Q: What does r2SCAN+rVV10 give for RuO4 adsorption on fluorinated rutile-phase SnO2(110) (4.7 F_t and 4.7 F_br per nm²) (coverage 0.78 per nm², intact)?
A: The smallest interatomic distance between non-bonded adsorbate Ru and surface F atoms is 2.90 Å and the largest change in ruthenium-oxygen bond length on adsorption is 0.006 Å.